DFT results

MACE-MPA-0 (machine-learned potential) run on Cu₂CdSnO₄ in C2/m finished: ΔE_f = -1.18 eV/atom
MACE-MPA-0 (machine-learned potential) run on BaCaAl₇Ga in P2 finished: ΔE_f = -0.23 eV/atom
MACE-MPA-0 (machine-learned potential) run on Hf₂ReS₃Se₃, ultrathin sheet finished: ΔE_f = -0.93 eV/atom
r2SCAN run on TaNbC in P3m1 finished: ΔE_f = -0.68 eV/atom
LAK run on TaWCN in Pmm2 (remark: doubtful: it includes the strain energy of another functional's geometry) finished: ΔE_f = -0.57 eV/atom
MACE-MPA-0 (machine-learned potential) run on CuAlSnO₄ in Imma finished: ΔE_f = -1.75 eV/atom
SCAN run on LuYIr₆B₄ in P6/mmm (remark: doubtful: it includes the strain energy of another functional's geometry) finished: ΔE_f = -0.77 eV/atom
r2SCAN run on Pt2SSe2Te in Pm (remark: doubtful: it includes the strain energy of another functional's geometry) finished: ΔE_f = -0.40 eV/atom
LDA run on InGaP₂ in R3̄m (remark: doubtful: it includes the strain energy of another functional's geometry) finished: ΔE_f = -0.02 eV/atom
PBEsol run on InBi (indium bismuthide) in P4/nmm finished: ΔE_f = -0.01 eV/atom
MACE-MPA-0 (machine-learned potential) run on W₄Mo in C2/m finished: ΔE_f = 0.00 eV/atom
MACE-MPA-0 (machine-learned potential) run on Si3Ge3N8 in C2 finished: ΔE_f = -0.53 eV/atom